{"compound": "Sr2CaAg3Sn4 intermetallic", "space_group": "P-4m2, tetragonal", "method": "r²SCAN", "heat of formation [eV/atom]": -0.42}
{"compound": "C6H8CoO4", "space_group": "P2/c, monoclinic", "method": "r2SCAN+rVV10", "heat of formation [eV/atom]": -0.56}